Simulation summary

| Compound | Case | Method | Remark | Result |
|---|---|---|---|---|
| beta-Si$_3$N$_4$ | complex of Hf at the Si position and P at the Si position, charge -1, atom: N with 1 P at 1.62 Å, 1 Si at 1.69 Å and 1 Hf at 2.04 Å, 1.6 Å from the defect | HSE06 ΔSCF on r2SCAN geometries | such values missed their lab check | N 1s core-level shift relative to the same site in the perfect crystal -0.69 eV; N 1s XPS chemical shift vs. the mean of all nitrogen sites in the defect-free crystal -1.00 eV |
| low-cristobalite SiO$_2$ (101) facet terminated by single silanols at 4.9/nm² | N atom (in a molecule with no bond to the surface; bonded to 2 H and N; accepting an H bond from O, donating an H bond to O) of intact adsorbed Me2NNH2, θ = 0.61 nm⁻² | r2SCAN ΔSCF on r2SCAN+rVV10 geometries | not checked against measurements | core-level N 1s binding-energy shift (relative to N bonded to 2 H and N in gaseous Me2NNH2) 0.84 eV; initial-state part of the N 1s shift (relative to N bonded to 2 H and N in gaseous Me2NNH2) 1.76 eV; final-state (screening) part of the N 1s shift (relative to N bonded to 2 H and N in gaseous Me2NNH2) -0.92 eV |
| hydroxylated (001) surface of monoclinic HfO$_2$ with 7.6 bridging OH groups per nm² | N atom (in C11H24HfN3; bonded to H, 2 C and Hf; donating an H bond to O) of reacted HfCp(NMe2)3 (turned into C11H24HfN3 (with H from the slab, on Hf and O)), θ = 0.95 nm⁻² | HSE06 ΔSCF on r2SCAN+rVV10 geometries | not checked against measurements; other products may be lower | core-level shift of N 1s, referenced to N bonded to 2 C and Hf in isolated HfCp(NMe2)3, mean of 3 such atoms 2.18 eV |
| GaN(10$\bar{1}$0) with coadsorbed NH$_2$ and H, one on each first-layer Ga and N atom, respectively | N atom (in H3N2; bonded to H and N, and to Ga of the surface; accepting an H bond from N) of the adsorbed product of the step NH2* + N2H4 → NHNH2* + NH3, θ = 1.01 nm⁻² | PBEsol ΔSCF on r2SCAN+rVV10 geometries | not checked against measurements; the product may have lower forms | N 1s core-level shift with respect to N bound to 2 H and another N in gaseous N$_2$H$_4$ -3.15 eV |
| bare Mo(110) | N atom (bonded to C and Ta, and to Mo of the surface) of intact adsorbed Ta(NtBu)(NEt2)3, coverage 0.65 per nm² | r2SCAN ΔSCF on r2SCAN+rVV10 geometries | not checked against measurements | core-level N 1s binding-energy shift (relative to N bonded to C and Ta in gaseous Ta(NtBu)(NEt2)3, after adding the adsorbate-free surface's work function) -0.06 eV; initial-state part of the N 1s shift (relative to N bonded to C and Ta in gaseous Ta(NtBu)(NEt2)3, after adding the adsorbate-free surface's work function) 2.29 eV; final-state (screening) part of the N 1s shift (relative to N bonded to C and Ta in gaseous Ta(NtBu)(NEt2)3, after adding the adsorbate-free surface's work function) -2.35 eV |